DFT results

| Crystal | Symmetry | Theory | Energy of formation [eV per atom] |
|---|---|---|---|
| NiCoMoS<sub>4</sub> | P3m1 | r²SCAN+rVV10 | -0.64 |
| NiO<sub>2</sub> | Pnnm | r²SCAN | -0.79 |